First-principles data

1. Zr solute at the Σ3 (112)[1-10] STGB in fcc Al, lowest-energy site, one solute atom per 0.78 nm²: DFT (r2SCAN) (remark: may depend on the cell's size) shortest Zr-Al distance from the solute 2.85 Å, atoms-in-molecules (AIM) charge of the Zr solute atom 0.91 e, Voronoi volume of the Zr solute 17.8 Å³